First-principles data

Q: What does DFT-r2SCAN give for Al1 Au1 Sr1 Zn2 (space group I4mm, No. 107)?
A: The bulk modulus is 66 GPa.

Task: estimate the DFT-r2SCAN result for Au2 Ge2 Sr1 (space group P4/nmm, No. 129).
Answer: elastic constant (C11) 115 GPa, elastic constant (C12) 48.6 GPa, elastic constant (C13) 71.3 GPa, elastic constant (C33) 121 GPa, elastic constant (C44) 20.0 GPa and elastic constant (C66) 22.2 GPa

Q: What does DFT-r2SCAN give for Ge4 Pt1 Rh3 (space group Pm, No. 6)?
A: The bulk modulus is 174 GPa.

Task: estimate the r2SCAN+U result for Ag2 F8 Fe1 Sr1 (space group P2/m, No. 10).
Answer: shear modulus 17.6 GPa, Young's modulus 46.4 GPa, Poisson ratio 0.32, density 4.95 g/cm³, hydrostatic bulk modulus 30.2 GPa and universal anisotropy index 3.8

Task: estimate the DFT-r2SCAN result for Hf2 Pd1 Ta1 (space group P4/mmm, No. 123).
Answer: interband ε2 (3 eV) 9.4 and interband ε2 (5 eV) 11

Task: estimate the DFT-r2SCAN result for the 119Sn Mössbauer spectrum of MgAgSn (space group I4/mmm).
Answer: isomer shift against CaSnO3 or SnO2 (Sn) 2.51 mm/s, quadrupole splitting (Sn) 0.36 mm/s, field gradient Vzz (Sn) -4.33 ×10²¹ V/m² and field gradient's asymmetry (Sn) 0.00

Task: estimate the r2SCAN+rVV10 result for C8H20F6N4O6PRh2 (space group P-1).
Answer: net magnetic moment 0.02 μB/atom

Task: estimate the DFT-r2SCAN result for Co2 La4 Pd1 (space group I-42d, No. 122).
Answer: theoretical band gap 0.00 eV

Task: estimate the DFT-r2SCAN result for Ag2 Ca4 O1 (space group I4/mmm, No. 139).
Answer: theoretical band gap 0.00 eV

Q: What does DFT-r2SCAN give for Sr2Fe2P2N (space group C2/m)?
A: The elastic constant (C46) is 5.0 GPa.

Task: estimate the DFT-r2SCAN result for Ni4PdPt3 (space group P4mm).
Answer: nearest neighbours (Ni–Ni) 2.41 Å, nearest neighbours (Ni–Pd) 2.60 Å and nearest neighbours (Ni–Pt) 2.60 Å

Task: estimate the r2SCAN+rVV10 result for Pb(NH3)2Cl2 (space group C2/m).
Answer: nearest neighbours (N–H) 1.02 Å, nearest neighbours (H–Cl) 2.44 Å and nearest neighbours (Pb–N) 2.65 Å

Q: What does DFT-r2SCAN give for Ba2 Si3 Sn1 Zn4 (space group P-4m2, No. 115)?
A: The states at Fermi level with spin-orbit coupling is 0.15 per eV per atom.

Task: estimate the DFT-r2SCAN result for Fe6 Ga6 Gd1 (space group Immm, No. 71).
Answer: plasma frequency 3.14 eV, rms Fermi velocity 3.74 ×10⁵ m/s, resistivity times mean free path 22.1 ×10⁻¹⁶ Ω m², lowest plasma frequency 2.55 eV, highest plasma frequency 3.96 eV and resistivity times mean free path along best axis 16.5 ×10⁻¹⁶ Ω m²

Q: What does DFT-r2SCAN give for PaCo2Ni (space group P4/mmm)?
A: The mean Bader charge (Pa) is 1.13 e, the mean Bader charge (Co) is -0.36 e and the mean Bader charge (Ni) is -0.42 e.

Task: estimate the DFT-r2SCAN result for Co1 S3 Tl1 U1 (space group Cmcm, No. 63).
Answer: states at the Fermi level 0.26 per eV per atom

Q: What does DFT-r2SCAN give for Pd6 Sc1 Sn2 (space group C2/m, No. 12)?
A: The interband ε2 (3 eV) is 12 and the interband ε2 (5 eV) is 7.5.

Task: estimate the r2SCAN+rVV10 result for Cu1 Pd1 Te3 (space group P21/m, No. 11).
Answer: reflectance (450 nm) 58 %, reflectance (550 nm) 66 %, reflectance (633 nm) 66 % and reflectance (650 nm) 66 %

Task: estimate the r2SCAN+rVV10 result for Cl4 Cs3 I3 Pb2 (space group Immm, No. 71).
Answer: mean Bader basin volume (Cs) 43.1 Å³, mean Bader basin volume (Pb) 24.3 Å³, mean Bader basin volume (I) 53.5 Å³ and mean Bader basin volume (Cl) 38.8 Å³

Q: What does DFT-HSE06 give for Fe3 O8 Rh1 Zn2 (space group R-3m, No. 166)?
A: The theoretical band gap is 2.51 eV.

Q: What does DFT-r2SCAN give for Li3TbY2Se6 (space group C2/m)?
A: The electron density of states mass is 1.2 m_e, the effective density of conduction states at 300 K is 3.2e+19 per cm³, the distance to the next conduction band is 0.54 eV, the hole mass is 0.77 m_e, the hole density of states mass is 2.1 m_e and the effective density of valence states at 300 K is 7.5e+19 per cm³.

Q: What does DFT-r2SCAN give for Mg1 S3 Sc2 (space group P-3m1, No. 164)?
A: The plasma frequency is 3.16 eV, the rms Fermi velocity is 4.14 ×10⁵ m/s, the resistivity times mean free path is 24.1 ×10⁻¹⁶ Ω m², the lowest plasma frequency is 1.02 eV, the highest plasma frequency is 3.80 eV and the resistivity times mean free path along best axis is 16.6 ×10⁻¹⁶ Ω m².

Q: What does r2SCAN+rVV10 give for C22H28Cl6O9 (space group R3m)?
A: The elastic constant (C11) is 23.6 GPa, the elastic constant (C12) is 10.8 GPa, the elastic constant (C13) is 10.8 GPa, the elastic constant (C33) is 19.9 GPa, the elastic constant (C44) is 5.9 GPa and the elastic constant (C14) is 3.4 GPa.

Q: What does DFT-r2SCAN give for In5 Pd1 Y1 (space group P4/mmm, No. 123)?
A: The permittivity at 633 nm (ε1) is -10 and the permittivity at 633 nm (ε2) is 30.

Task: estimate the r2SCAN+U result for Cr1 Cu1 F6 Li1 (space group C2/c, No. 15).
Answer: magnetisation 0.25 T

Task: estimate the DFT-r2SCAN result for Au1 Ni4 Y1 (space group F-43m, No. 216) (remark: metallic, and in good metals electrons carry most of the heat).
Answer: bulk over shear modulus 2.27, longitudinal sound speed 4.94 km/s, transverse sound speed 2.60 km/s, mean sound speed 2.91 km/s, Debye temperature 361 K and minimum lattice thermal conductivity 0.98 W/(m K)

Q: What does r2SCAN+rVV10 give for C15H18ClNO2 (space group P21, No. 4)?
A: The mean Bader basin volume (C) is 8.9 Å³, the mean Bader basin volume (H) is 5.9 Å³, the mean Bader basin volume (O) is 17.1 Å³, the mean Bader basin volume (N) is 8.5 Å³ and the mean Bader basin volume (Cl) is 29.3 Å³.

Task: estimate the DFT-r2SCAN result for As6 Mn1 Ru1 (space group C2/m, No. 12).
Answer: mean Bader charge (Mn) 0.86 e, mean Bader charge (Ru) 0.02 e and mean Bader charge (As) -0.15 e

Q: What does DFT-r2SCAN give for Cr1 Mn1 Ni2 (space group I4/mmm, No. 139)?
A: The states at the Fermi level per eV per atom of its element (Cr 3d) is 0.78, the states at the Fermi level per eV per atom of its element (Mn 3d) is 0.20 and the states at the Fermi level per eV per atom of its element (Ni 3d) is 0.86.

Q: What does r2SCAN+U give for Cl6 Ga1 Rb1 U1 (space group P-31c, No. 163)?
A: The hole mass (in the ab plane) is 3.7 m_e.

Task: estimate the r2SCAN+rVV10 result for As3 Bi2 Sb1 (space group Pmmn, No. 59).
Answer: formation energy 0.03 eV/atom

Q: What does DFT-r2SCAN give for EuSnF7 (space group P21)?
A: The field gradient Vzz (Sn) is -2.04 ×10²¹ V/m² and the field gradient's asymmetry (Sn) is 0.86.